NH2/H-terminated AlN(10-10) (one NH2 on each top-layer Al, one H on each top-layer N), Cl atom (bonded to Mo; Cl-Mo 2.54 Å) of intact adsorbed MoO2Cl2, coverage 1.08 per nm²
functional: r2SCAN ΔSCF on r2SCAN+rVV10 geometries
remark: its lab check passed, but had no case like this
Cl 2p3/2 BE (vs. E_vac of the adsorbate-free surface, one-point calibration to experiment): 202.04 eV